Q: What does DD-PBE0 on HSE06 geometries give for a Ti atom occupying a Hf lattice site next to H in an interstitial position in HfO4Zr [Pc] (polar o-phase, alternating Hf and Zr (001) layers, charge state -3, total spin S = 1, near-C1 point symmetry)?
A: The integrated spin density summed over all H sites is 0.02 electrons, the integrated spin density summed over all Hf sites is 0.03 electrons, the integrated spin density summed over all O sites is 0.23 electrons, the integrated spin density summed over all Ti sites is 1.64 electrons and the integrated spin density summed over all Zr sites is 0.08 electrons.

Q: What does HSE06-D3(BJ)//r2SCAN+rVV10 with a ωB97M-V cluster correction give for the etch step (*O)3SiF + HF(g) + H2O(g) → (*O)2SiF2 + *OH + H2O(g) (HF breaking the Si-O back bond, with H2O as the proton's relay; once the site has reacted with 1 HF) on bare α-quartz SiO2(0001), closed by siloxane bridges (1.44 nm² cell) (remark: not checked against measurements)?
A: The ΔE_ads of the co-adsorbed reactant pair (negative if favorable) is -0.77 eV, the energy of the separated products relative to the separated reactants is 0.21 eV and the reaction energy from separated reactants to adsorbed products is -0.26 eV.

Task: estimate the PBEsol on HSE06 geometries result for B on Mg's site next to N on O's site in MgO [Fm-3m] (charge -1, spin 1/2, about Cs symmetry, nucleus: N with 1 B at 1.42 Å and 5 Mg at 2.09 to 2.21 Å, part of the defect, 1.42 Å from the atom with the most spin) (remark: this charge is never the stable one).
Answer: isotropic hyperfine parameter A_iso of ¹⁴N 24.5 MHz, dipolar hyperfine coupling T of ¹⁴N (A∥ = A_iso + 2T) 2.62 MHz, ¹⁴N NQCC -0.88 MHz and atomic spin population (Voronoi partitioning) 0.041 electrons

Task: estimate the optB88-vdW//rev-vdW-DF2 result for CHCHNCH* → CHCHN* + CH* on Al-terminated NiAl(100) (remark: not checked against measurements).
Answer: reaction energy at infinite separation of the adsorbed species -1.24 eV

Q: What does r2SCAN ΔSCF on r2SCAN+rVV10 geometries give for an F atom (bonded to Cl) of intact adsorbed ClF3 on bare, unpassivated (-111) surface of the monoclinic polymorph of ZrO2 (areal coverage of 0.75 per square nanometer) (remark: its lab check passed, but had no case like this; at best metastable, as a reacted form is lower; less sure, as electrons probably drifted into a level that the hole pulls down)?
A: The E_B(F 1s) (adsorbate-free surface E_vac = 0, calibrated to one experimental line) is 689.27 eV.

Q: What does r2SCAN+rVV10 give for the band of the bend of CH bonded to two C and Hf (mixed with the C-C stretch of CH bonded to two C and Hf; the 2nd highest in wavenumber of 5 such; 3 modes per cell) at the reacting site after the step N-H* + Hf(MeCp)2Me(OMe) → N-Hf(MeCp)2(OMe)* + CH4 on NH2/NH-terminated β-Si3N4(0001) (6.0 NH2 nm⁻², 6.0 NH nm⁻²) (cell area 1.5 nm²) (remark: such values missed their lab check in r2SCAN+rVV10; the product may have lower forms)?
A: The intensity-weighted mean harmonic frequency is 1260 cm-1 and the harmonic wavenumber after deuteration (H → D) is 1044 cm-1.

Task: estimate the DFT-HSE06 result for a Ca atom occupying an Al lattice site next to an O vacancy defect in corundum (Al2O3) (charge 0, spin 1/2, about C1 symmetry, nucleus: O with 4 Al at 1.91 to 1.97 Å, 4.22 Å from the atom with the most spin).
Answer: ¹⁷O A-tensor eigenvalue of smallest magnitude -22.9 MHz, oxygen-17 hyperfine interaction tensor eigenvalue with the middle absolute value -23.0 MHz, ¹⁷O HFC principal value A_ii (greatest in magnitude) -35.7 MHz and A_iso^core(¹⁷O) 2.85 MHz

Q: What does DFT-r2SCAN give for an extra Au atom in amorphous Ti35Al15N50 (relaxed from the largest voids, mean over sites) (remark: not checked against measurements; a learned potential made the glass; the glass settled further at some sites)?
A: The dissolution energy relative to bulk Au is 0.97 eV.

Task: estimate the HSE06 (relaxed in HSE06) + transition-state theory with r2SCAN prefactors result for hydrogen interstitial (H_i) in amorphous In-Hf oxide with In:Hf = 5:1 (simulation cell of 155 atoms, sample ID 1) (remark: a learned potential made the glass; the activation energy is too high, to judge by measurements on In-Ga-Zn oxides).
Answer: activation energy E_a for diffusion of the defect with charge +1 between 100 and 400 °C 1.27 eV and log10 D_0 (cm²/s), q = +1, 100–400 °C -1.3

Task: estimate the rev-vdW-DF2 result for a bilayer of GaSe-type Ga2SeTe (Te-Ga-Ga-Se from the bottom) on SnSe2 in AbC CbbC stacking (sites lettered from the bottom, anions in capitals, strained to a common lattice) (remark: not checked against measurements; rough, as the gap is nearly or fully closed; sensitive to the choice of valence shells).
Answer: energy relative to AbC AccA stacking 95.69 meV per unit cell and interlayer distance between facing atomic planes 3.943 Å

Q: What does DFT-r2SCAN give for interstitial H at the As core of the Frank partial of vacancy type in GaAs [F-43m] (Burgers vector 1/3⟨111⟩, line along ⟨110⟩, fault plane (111), lowest core structure found, one defect per 16.0 Å of line) (remark: this method missed its lab check in Si; the clean core has a lower form, which was corrected for; includes the potential of a charged line, which depends on the cell)?
A: The binding energy to the dislocation in charge state +1 (positive = attractive) is 1.40 eV and the binding energy to the dislocation in charge state -1 (positive = attractive) is 1.71 eV.

Task: estimate the optB88-vdW//rev-vdW-DF2 result for the reaction CH3OH* → CH3O* + H* on Ru(0001) precovered with 1.3 cod per nm² (1.59 nm² cell, cod: 1,5-cyclooctadiene) (remark: the same calculation in rev-vdW-DF2 missed its lab check on clean surfaces' barriers; the clean surface's cell may differ in width).
Answer: transition-state destabilization relative to the clean surface, both energies referenced to the gas (positive = less stable) 0.00 eV

Q: What does RPBE+D4 give for W substituting for Ti at the coincidence interface of C54 TiSi2(001) with two sheets of graphene (one solute atom per 0.59 nm², matched at 1:4 surface cells, rotated by 0.1°, graphene strained by -2.8% and -3.4%, with a the shortest axis and c the longest) (remark: not checked against measurements; an idealized interface, with no sites tried inside the graphene)?
A: The solute segregation energy to the energetically preferred site from a substitutional site in bulk TiSi2 (negative if bound) is 0.28 eV.

Q: What does r2SCAN+rVV10 give for the etch step (*Ge)2SiCl2 + H(g) → (*Ge)SiHCl2 + *Ge• (H• breaking the Si-Ge back bond, from the Si side; once the site has reacted with 1 Cl2) on Cl-terminated Si0.5Ge0.5(100)-(2×1) with one Cl per dimer atom (site with one Si having initial d(Si–Cl) = 2.03, 2.09 Å and d(Si–Ge) = 2.37, 2.43 Å, breaking the 2.43 Å bond, cell area 1.22 nm²) (remark: includes the strain of a crowded layer; one random arrangement of the alloy; the saddle may be that of another motion)?
A: The Δμ_⊥ per cell (initial surface → TS, outward positive) is 0.00 e Å, the TS Hirshfeld charge (reacting Ge atom) is 0.00 e, the TS Hirshfeld charge (reacting Si atom) is 0.17 e and the TS Hirshfeld charge (reacting H atom) is -0.01 e.

Task: estimate the CCSD(T)//ωB97X-D3(BJ) result for the gas-phase dissociation Hf(MeCp)Me → Hf(MeCp) + CH3 (remark: not checked against measurements; spin-contaminated).
Answer: bond cleavage energy at 0 K 2.93 eV

Q: What does DFT-r2SCAN give for an In atom (bonded to 5 O; 3.69 Å from the defect) at an O vacancy (charge 0; the missing O was bonded to 3 In and 1 Ga; nearest metals Ga at 1.7 Å, In at 1.9 Å, In at 2.4 Å, In at 2.9 Å and In at 3.5 Å) in amorphous In-Ga-Zn oxide (In:Ga:Zn = 10:1:1) (remark: such values missed their lab check, which had only other elements; a learned potential made the glass)?
A: The nuclear quadrupole interaction constant C_Q(¹¹⁵In) is 162 MHz and the electric-field-gradient (EFG) asymmetry η is 0.50.

Task: estimate the DFT-HSE06 result for an Al atom occupying a Ga lattice site next to a Zn vacancy defect in GaInO4Zn [P2/m] (ordered-cation model, N↑ − N↓ equivalent to 1 μB at q = -1 and 0 μB at q = -2) (remark: one charge is never the lowest (negative U)).
Answer: (-/2-) double acceptor level above the valence band 1.13 eV and (-/2-) double acceptor level below the conduction band 1.89 eV

Q: What does transition-state theory with Eckart tunneling on PW6B95-D3(BJ)//ωB97X-D3(BJ) give for the ligand redistribution Al(CH3)2Cl(g) + GeH4(g) → AlH(CH3)Cl(g) + GeH3CH3(g) (remark: not checked against measurements)?
A: The log₁₀ of the rate coefficient in cm³ molecule⁻¹ s⁻¹ at 100 °C in the high-pressure limit is -30.2, the log₁₀ of the rate coefficient in cm³ molecule⁻¹ s⁻¹ at 200 °C in the high-pressure limit is -26.7, the log₁₀ of the rate coefficient in cm³ molecule⁻¹ s⁻¹ at 300 °C in the high-pressure limit is -24.4 and the log₁₀ of the rate coefficient in cm³ molecule⁻¹ s⁻¹ at 400 °C in the high-pressure limit is -22.8.

Task: estimate the transition-state theory with Eckart tunneling on ωB97M-V//ωB97X-D3(BJ) result for the gas-phase ligand exchange Rh(hfac)(CO)2 + BH3 → RhH(CO)2 + BH2OC(CF3)(CHC(CF3)(O)) (hfac: hexafluoroacetylacetonate) (remark: not checked against measurements; one step's saddle wasn't found in DFT; overstated, as the saddle lies below the reactants).
Answer: log₁₀ of the rate coefficient in cm³ molecule⁻¹ s⁻¹ at 100 °C in the high-pressure limit -10.0, log₁₀ of the rate coefficient in cm³ molecule⁻¹ s⁻¹ at 200 °C in the high-pressure limit -10.7, log₁₀ of the rate coefficient in cm³ molecule⁻¹ s⁻¹ at 300 °C in the high-pressure limit -11.2 and log₁₀ of the rate coefficient in cm³ molecule⁻¹ s⁻¹ at 400 °C in the high-pressure limit -11.5

Q: What does RPBE on rescaled r2SCAN geometries give for an added oxygen atom in amorphous Ru50Zr50 (no ZPVE, mean of per-cell values) (remark: not checked against measurements; a most stable site has a host atom moved to another place, and a lower one may have been missed; for H in metallic glasses such barriers are mostly above the measured ones; a learned potential made the glass)?
A: The diffusion barrier is 1.92 eV.

Task: estimate the DFT-r2SCAN result for a Ga atom (bonded to 5 O; to 4 O without the defect; 2.29 Å from the defect) (the lower in coupling of 2 such) at interstitial H (charge -1; as a hydroxyl; nearest metals Ga at 2.3 Å, Ga at 2.3 Å, Zn at 3.0 Å, Ga at 3.0 Å and Ga at 3.1 Å) in amorphous Ga-Zn oxide (Ga:Zn = 5:1) (remark: such values missed their lab check; a learned potential made the glass; the structure isn't a minimum in HSE06; metals trap two of the electrons).
Answer: ⁷¹Ga quadrupolar coupling constant C_Q -25.5 MHz and electric-field-gradient (EFG) asymmetry η 0.53

Q: What does DFT-r2SCAN give for an O atom (bonded to 4 In; 2.97 Å from the defect) at an O vacancy holding one H (charge +1; as H on metal; the missing O was bonded to 2 In and 2 Zn; nearest metals Zn at 1.9 Å, Zn at 2.0 Å, In at 2.2 Å, In at 2.4 Å and Ga at 3.3 Å) in In-Ga-Zn oxide (amorphous, 5:1:3 metal atomic ratio) (remark: not checked against measurements; a learned potential made the glass; without the cell's charged background, about 0.2 eV higher per unit of positive charge; with the core hole its sign may differ)?
A: The initial-state oxygen 1s core-electron binding energy minus its mean value in the film without defects is 0.29 eV and the initial-state contribution to the O 1s binding energy shift, referenced to the same atom with no defect present is 0.03 eV.

Task: estimate the transition-state theory on r2SCAN+rVV10 with PBEsol's prefactor result for a single Ti adatom on Rh(110) (remark: this method missed its lab check on barriers; the adatom is metastable, as it's lower once it enters or rearranges the surface; the slab's magnetism may be an artefact; the prefactor is assumed, and may be tenfold off).
Answer: exchange rate per path with a surface atom at 25 °C 3.3e+08 s⁻¹, exchange rate per path with a surface atom at 100 °C 1.8e+09 s⁻¹, exchange rate per path with a surface atom at 250 °C 1.2e+10 s⁻¹ and exchange rate per path with a surface atom at 400 °C 3.6e+10 s⁻¹

Q: What does PW6B95-D3(BJ)//ωB97X-D3(BJ) give for the abstraction RuF5(g) + GeH3(g) → RuF4(g) + GeH3F(g) (remark: the same calculation in ωB97M-V missed its lab check on transition metals' reaction enthalpies)?
A: The ΔH_r(T = 298 K) is -278.3 kJ mol⁻¹.